Simulation summary

PBEsol gives orthorhombic NbCuNi [Pma2] ((2+2) SL) a formation energy of -0.05 eV per atom.

LDA predicts that TaNbFe4Pt2 [P4/mmm] (1 + 1 superlattice) (remark: doubtful: it includes the strain energy of another functional's geometry) has a formation energy of -0.33 eV per atom.

RPA@r²SCAN predicts that trigonal GaInSeS [P3m1] has a formation energy of -0.70 eV per atom.

PBEsol predicts that MoWCoNi [P4/mmm] (2 + 2 superlattice) has a formation energy of 0.02 eV per atom.

r2SCAN gives La2CoPdGe4Si2 [P4mm] (1 + 1 superlattice) a formation energy of -0.64 eV per atom.

HSE06 predicts that trigonal ReWTe4 [P-3m1] ((2+2) SL) (remark: doubtful: it includes the strain energy of another functional's geometry) has a formation energy of 0.00 eV per atom.

HSE06 predicts that tetragonal MnVRh2 [P4/mmm] ((2+2) SL) (remark: not the ground state; doubtful: it includes the strain energy of another functional's geometry) has a formation energy of -0.31 eV per atom.

PET-OMAD-S (machine-learned potential) predicts that HfZrTi2Ge2 [P4mm] (1 + 1 superlattice) has a formation energy of -0.79 eV per atom.

PET-OMat-S (machine-learned potential) predicts that VMoC2 [P3m1] (4 + 4 superlattice) has a formation energy of -0.19 eV per atom.

BEEF-vdW gives orthorhombic LaYMnRh2 [Pmmm] ((1+1) SL) (remark: doubtful: it includes the strain energy of another functional's geometry) a formation energy of -0.57 eV per atom.

PBEsol gives orthorhombic Nb2Ti2MoWCo2 [Pma2] ((2+2) SL) a formation energy of -0.15 eV per atom.

WC gives cubic ZrTiCo4 [F-43m] (remark: doubtful: it includes the strain energy of another functional's geometry) a formation energy of -0.32 eV per atom.

MACE-MPA-0 (machine-learned potential) predicts that orthorhombic VMoB3 [Amm2] ((1+1) SL) has a formation energy of -0.61 eV per atom.

PBEsol gives cubic Laves phase LaAl2 [Fd-3m] a formation energy of -0.51 eV per atom. Experimentally, it has a formation enthalpy of -150.7 kJ/mol.

RPA@r²SCAN gives TiVB2 [Pmc21] (1 + 1 superlattice) a formation energy of -0.84 eV per atom.

PBEsol gives tetragonal SrCaMgGa7 [P-4m2] ((2+2) SL) a formation energy of -0.40 eV per atom.